DFT results

crystal; symmetry; system; method; E_surf [J/m²]
Tutton salt Cs2Cr(SO4)2·6H2O; -; (010) facet, O-terminated, with H beneath; r2SCAN+U; 0.29
ilmenite-type GeMnO3; R-3, No. 148; (0001) facet, Mn-terminated, with 3 O beneath; r2SCAN+U; 0.81
MgBeO2; Pna21; (100) surface, ending in MgO over Be; DFT (r2SCAN); 1.28
H2MgO8Se2; P2_1/c, No. 14; (001) facet, terminated by half a plane of Mg, with O beneath; DFT (r2SCAN); 0.43